{"compound": "amorphous In-Zn oxide (In:Zn = 5:1)", "system": "13 O atoms (those within 4 Å of the defect) at an O vacancy (charge 0; the missing O was bonded to 4 In; nearest metals In at 1.8 Å, In at 2.0 Å, In at 2.8 Å, In at 2.8 Å and In at 3.7 Å)", "method": "r2SCAN meta-GGA", "remark": "not checked against measurements; a learned potential made the glass; the structure isn't a minimum in HSE06; it may ionize in a larger cell; includes a lasting rearrangement of the glass", "mean initial-state O 1s binding-energy shift (relative to the same atoms without the defect) [eV]": -0.18}
{"compound": "pristine aluminum (111) substrate", "system": "Zn atom (bonded to 2 C, and to 2 Al of the surface) of intact adsorbed ZnEt2, θ = 0.91 nm⁻²", "method": "r2SCAN ΔSCF on r2SCAN+rVV10 geometries", "remark": "its lab check passed, but had no case like this; its calibration, in a metal, may not carry over; at best metastable, as a reacted form is lower", "core-level Zn 2p3/2 binding energy (from the Fermi level, calibrated to one measured line) [eV]": 1021.28}
{"compound": "amorphous gallium zinc oxide (2:1 Ga:Zn) with one O replaced by N", "system": "O site originally coordinated by three Ga atoms at 1.87, 1.90 and 1.94 Å", "method": "r2SCAN meta-GGA", "remark": "a learned potential made the glass; not checked against measurements, and a related check on crystals missed; one site in one model", "reaction energy of filling the O vacancy (negative if favourable) (from ½N2, charge 0 when empty and -1 when filled, Fermi level at the conduction band minimum) [eV]": -1.23, "reaction energy of filling the O vacancy (negative if favourable) (from ½N2, charge +2 when empty and -1 when filled, Fermi level at the conduction band minimum) [eV]": -2.01}
{"compound": "H-covered In0.5Ga0.5P(001)-2×2", "system": "band of the P-H stretch of PH bonded to Ga, In and P (one mode per cell) at the reacting site before the step PH3(g) + H* → PH2* + H2(g) (at a surface P atom; with one H on each dimer), simulation cell of 1.3 nm²", "method": "r2SCAN+rVV10", "remark": "not checked against measurements", "infrared intensity (per cell, field normal to the surface) [km/mol]": 1.4}